Computed values

regular carbon-carbon bond close to the polar-face 4H-SiC/SiO2 interface in model 4, 1.1 Å into the 4H-SiC from interface 1, the Si face, (0001), of 4H-SiC against SiO2, total charge 0, reaction: C-C + H2S → C-SH + H-C / r2SCAN (remark: one path at one site in one model; an end point may not be fully relaxed; more than one step, with one saddle converged; the path dips below its end; only H's modes are counted; not checked against measurements) / zero-point vibrational energy (ZPVE) correction to the forward barrier height, with H: -0.075 eV / ZPE correction to the forward barrier (D): -0.053 eV / ΔE_ZPE,rev (H): -0.120 eV / ΔZPE of the reverse barrier with deuterium: -0.085 eV / ΔE_ZPE (reaction, H): 0.044 eV / zero-point vibrational energy (ZPVE) correction to the energy of reaction, deuterium case: 0.031 eV